crystal & symmetry & functional & result \\
\hline
cubic Bi$_{2}$Mn$_{2}$O$_{7}$ & Fd$\bar{3}$m, #227 & HSE06 hybrid DFT & calculated direct gap E$_{g}$^dir 2.05 eV \\
C3HBN & P-3m1 & diffusion Monte Carlo on cohesion (with LDA's fixed nodes) & DMC cohesive energy 6.57 eV per atom \\
hexagonal TcAu$_{2}$Tl$_{5}$ & P$\bar{6}$, #174 & r2SCAN meta-GGA & theoretical density 11.76 g cm⁻³; formation energy ΔE$_{cp}$ relative to the most competing phases 83 meV per atom; E$_{coh}$ 2.90 eV per atom; Fermi-level density of states 0.54 per eV per atom \\
orthorhombic Ca$_{4}$HfAs$_{4}$ & P2$_{1}$2$_{1}$2$_{1}$, #19 & r²SCAN+rVV10 & enthalpy of formation -1.33 eV per atom \\